Calculated properties

compound, symmetry, theory, V/N [Å³ per atom]
Al2MgGe2Se6, I-42m, r²SCAN+rVV10, 28.2
Na3MgSbSe, P4/nmm, r²SCAN+rVV10, 26.9